| Formula | System | Functional | Remark | Result |
|---|---|---|---|---|
| 3C-SiC (F-43m) with Sb on 3.7% of the C sites (1.8×10²¹ cm⁻³) | periodic array of neutral dopants, at the undoped r2SCAN lattice, no spin-orbit coupling | DFT-r2SCAN | the same calculation in HSE06 missed its lab check | theoretical ΔEg (undoped host, same electron density, jellium background) -0.016 eV; electron optical effective mass (undoped host, same electron concentration, jellium background) 0.380 m0; unscreened ωp of the jellium-compensated pristine host at equal electron concentration 2.55 eV |
| gas-phase reaction GaH2(OtBu) → GaH2 + OtBu | - | r2SCAN-D4//PBE0-D3(BJ) | not checked against measurements | BDE at 298 K 377.5 kJ/mol |
| a shorted capacitor of tetragonal (P4mm) PbZr0.5Ti0.5O3 (001) between O-ended RuO2(101) electrodes | 11 cation planes thick, ending in PbO, ordered alloy, rutile RuO2 strained to fit the film, single domain, planes counted from the interface that the polarization points away from | r2SCAN+rVV10 | not checked against measurements; the electrode is strained by up to 5.5%; an interface reacted | average atoms-in-molecules (AIM) charge per cation in cation layer 7 1.40 e; average atoms-in-molecules (AIM) charge per cation in cation layer 8 2.46 e; average atoms-in-molecules (AIM) charge per cation in cation layer 9 1.39 e; average atoms-in-molecules (AIM) charge per cation in cation layer 10 2.47 e; average atoms-in-molecules (AIM) charge per cation in cation layer 11 1.33 e |
| h-BN-like Ga0.75Sc0.25N with 16.7% La substitution on the cation sublattice, layers constrained to be planar | zero pressure, one Ga28Sc12La8N48 SQS | DFT-r2SCAN | not checked against measurements | energy above the wurtzite phase 221.3 meV per formula unit |
| amorphous InGaO_x (In/Ga = 2/1) | O atom (bonded to 2 In and 2 Ga; 3.49 Å from the defect) at an O vacancy (charge +2; the missing O was bonded to 3 In and 1 Ga; nearest metals Ga at 2.1 Å, In at 2.4 Å, In at 2.6 Å, Ga at 3.2 Å and In at 3.3 Å) | HSE06 on r2SCAN geometries | such values missed their lab check; a learned potential made the glass | oxygen-17 quadrupolar coupling C_Q 3.55 MHz |
| (101) surface of α-cristobalite SiO2 with a single-silanol density of 4.9 nm⁻² | Al atom (in C4H10AlO4; bonded to O and C, and to 2 O of the surface) of the adsorbed product of the step O-AlMe(OiPr)* + O3 → O-Al(OiPr)(CH2-OOOH)* (earlier: AlMe2(OiPr) monomer binds at O-H and loses Me as CH4), adsorbed at an areal density of 0.61/nm² | HSE06 ΔSCF on r2SCAN+rVV10 geometries | its lab check passed, but had no case like this; its calibration, in a metal, may not carry over; the product may have lower forms | Al 2p3/2 core ionization energy (relative to the vacuum level of the surface with no adsorbate, calibrated using one experimental peak) 79.69 eV |
| slab of Si(110) whose top-layer atoms are each capped with one H | etch step (*Si)(*SiH)2SiH + HCl(g) → (*SiH)2SiHCl + *SiH (HCl breaking the Si-Si back bond), periodic slab with a lateral area of 1.25 nm² | r2SCAN+rVV10 | this method missed its lab check on barriers | energy barrier from the adsorbed reactants to the transition state 2.17 eV; saddle-point energy relative to the separated-reactant asymptote 2.03 eV; energy barrier for the reverse reaction 2.43 eV; overall energy barrier (largest rise from any state to a later one) 2.17 eV |
| H3PO4-assisted hydrolysis of the Si–Si bond in the silicon cluster model SiH(SiH3)(OH)-SiH3 in aqueous solution | 1 M etchant, 3 more waters treated explicitly, associative channel | LC-ωPBE-D3(BJ)/SMD//B3LYP-D4 | this method missed its lab check; the change with temperature is unreliable | per-bond log10 TST rate (rate in s⁻¹) for 1 M etchant at T = 80 °C -5.9; per-bond log10 TST rate (rate in s⁻¹) for 1 M etchant at T = 160 °C -4.4 |
| AlN(10-10), with one NH2 on each top Al and one H on each top N | C atom (in C4H10AlO; bonded to H, O and 2 C) of the adsorbed product of the step N-H* + AlMe2(OiPr) → N-AlMe(OiPr)* + CH4, coverage 1.08 per nm² | r2SCAN ΔSCF on r2SCAN+rVV10 geometries | not checked against measurements; the product may have lower forms | carbon 1s core-electron binding energy shift (ΔCEBE) relative to C bonded to H, O and 2 C in gaseous (CH3)2AlOCH(CH3)2 -1.02 eV; initial-state part of the C 1s shift (relative to C bonded to H, O and 2 C in gaseous AlMe2(OiPr)) 0.02 eV; final-state (screening) part of the C 1s shift (relative to C bonded to H, O and 2 C in gaseous AlMe2(OiPr)) -1.04 eV |
| zinc-blende Ge0.5Si0.5 | Au on the Ge site | DFT-r2SCAN | - | unpaired electron number in the q = 0 state 1; unpaired electron number in the q = -1 state 0.0; unpaired electron number in the q = -2 state 1; m_loc(Au), q = 0, PAW-sphere projection 0.14 μ_B; m_loc(Au), q = -2, PAW-sphere projection 0.13 μ_B |
| bare monoclinic ZrO2(001) | - | HSE06 ΔSCF on r2SCAN+rVV10 geometries | its lab check passed, but had no case like this; the surface is metastable, as it has a lower form | interior O 1s BE (depth ≈ 5 Å, vs. E_vac, one-point calibration to experiment) 535.68 eV |
| electron-induced loss of a singly charged chlorine cation from gas-phase SiCl2(NH2)2 leaving neutral SiCl(NH2)2 and 2 free electrons | - | B2GP-PLYP-D3(BJ)//ωB97X-D3(BJ) | not checked against measurements | reaction threshold energy from thermochemistry at 0 K 17.76 eV |
| gas-phase reaction MoCp(allyl)(CO)2 + NH3 → MoCp(NH2)(CO)2 + propene | - | ωB97M(2)//PBE0-D3(BJ) | not checked against measurements | reaction enthalpy change, ΔH_rxn (298 K) 75.7 kJ/mol |
| ligand redistribution RhCl3(g) + BH3(g) → RhHCl2(g) + BH2Cl(g) | - | PW6B95-D3(BJ)//ωB97X-D3(BJ) | not checked against measurements; a ground state's spin is unsure; part of the path wasn't followed, so the barrier may be higher | enthalpy of the singlet transition state for step 2 of 2 relative to the separated reactants at 298 K -140.2 kJ/mol |
| V_O near the a-HfO2/a-InGaZnO4 interface | z = 1.8 Å into a-HfO2 (z = 0 at interface 2), bonding neighbors: 3 Hf, EF = 0 at the a-InGaZnO4 VBM, O2 molecules as chemical potential reference | DFT-HSE06 | one site in one model; the defect moves or rebonds away from this site; not converged with the cell's size; a lower structure may be missing; not checked against measurements | E_f (q = +2) -3.70 eV |
| surface reaction Ta(NH)I2(a) → Ta(NH)I(a) + I(a) on the N termination of ε-TaN(10-11) | - | harmonic transition-state theory on optB88-vdW//rev-vdW-DF2 | the same calculation in rev-vdW-DF2 missed its lab check on barriers | decadic logarithm of the forward rate coefficient in s⁻¹ at 200 °C 9.3; decadic logarithm of the forward rate coefficient in s⁻¹ at 300 °C 9.8; decadic logarithm of the forward rate coefficient in s⁻¹ at 400 °C 10.2; log10 of the reverse reaction rate per site in s⁻¹ at unit coverages and 300 °C 9.1 |
| a-Si3N4 with 4.3 NH2/nm² and 4.3 NH/nm² | reaction [C6H4N3]* + MoO2Cl2 → Cl* + [C6H4N3]MoO2Cl at a full inhibitor layer of benzotriazole (bound by benzotriazole + NH2* → C6H4N3* + NH3; 3.4 per nm²), at a gas pressure of 10 Pa, in a 1.16 nm² simulation cell | transition-state theory on ωB97M-V//r2SCAN+rVV10 | not checked against measurements; an unconfirmed saddle; its edge-sharing tetrahedra may be unusually reactive; one patch of a glass that a learned potential made; the slab has a lower form; with estimated vibrations | common logarithm of the net per-site reaction rate in s⁻¹ at 250 °C, competition from other reactions ignored -5.8; common logarithm of the net per-site reaction rate in s⁻¹ at 400 °C, competition from other reactions ignored -4.6; common logarithm of the net per-site reaction rate in s⁻¹ at 550 °C, competition from other reactions ignored -3.8 |
| clean Ge(001)-(2×1) | reaction PH3(g) → PH2* + H* (dissociative adsorption) at the two atoms of one dimer (bare Ge and bare Ge), 2.56 nm² slab cell | r2SCAN+rVV10 | this method missed its lab check on barriers | activation barrier from the adsorbed state 0.85 eV; ΔETS with reactants at infinite separation as reference -0.19 eV; activation energy for the back reaction 1.38 eV |
| one W atom on defect-free freestanding single-layer 1T-TiS2 | - | RPBE on r2SCAN+rVV10 geometries | the same calculation in r2SCAN+rVV10 missed its lab check; a lower state that displaces an atom of the sheet isn't counted | E_bind at the most favourable binding site, free-atom reference, positive when bound 5.06 eV |
| regular Si-Si bond site with hydrogen added near the interface between SiO2 and a (001)-oriented Si substrate (model 2) | depth in Si = 1.9 Å, relative to interface 1 | HISS | one site in one model; not checked against measurements | energy released on binding a free H atom, with the defect in charge state +1 both before and after 3.66 eV; binding energy referenced to a single H atom in vacuum (p-type limit with EF at the Si VBM, positive for exothermic binding) 2.33 eV; binding energy relative to an isolated H atom with the Fermi level at Si midgap (positive = bound) 1.63 eV; binding energy relative to an isolated H atom with the Fermi level at the Si conduction band minimum (positive = bound) 1.59 eV |
| diamond (C) | Pt at an interstitial site | r2SCAN with HSE06 band edges | a lower state may be missing | maximum stable charge state 2 e |
| perovskite-phase SrHfO3 with Sc occupying 1 of the Hf sites and F occupying 1 of the O sites in 8 formula units | lowest-energy configuration found, zero stress, space group P1, pseudocubic axes a ≤ b ≤ c, single-domain response at 0 K and constant strain | DFT (LDA) | the same calculation in r2SCAN+rVV10 missed its lab check | smallest principal component of the static permittivity tensor 23.5; middle principal value of the diagonalised static permittivity tensor 26.1; static dielectric constant εs (largest principal component) 27.5 |
| glassy InGaZnO4 | O atom (bonded to 2 In and 2 Ga; 3.12 Å from the defect) at an O vacancy holding one H (charge +1; as H on metal; the missing O was bonded to 3 In and 1 Zn; nearest metals Zn at 1.8 Å, In at 2.2 Å, In at 2.3 Å, In at 2.5 Å and Zn at 3.0 Å) | LAK on r2SCAN geometries | such values missed their lab check; a learned potential made the glass | oxygen-17 quadrupolar coupling C_Q 2.94 MHz |
| ligand redistribution AlH(CH3)2(g) + Zn(C2H5)2(g) → Al(C2H5)(CH3)2(g) + ZnH(C2H5)(g) | - | ωB97X-D3(BJ) | - | interatomic distance R(Al-C) of the newly created bond in the first product 1.96 angstrom; Al-C Mayer BO (bond formed, product 1) 1.01; Hirshfeld partial charge on the Al atom of the first product 0.58 e; new Zn–H bond length in the second product 1.54 angstrom; Mayer's bond order for the new zinc-hydrogen bond in the second-listed product 0.94; Hirshfeld atomic charge of Zn in the second reaction product 0.41 e |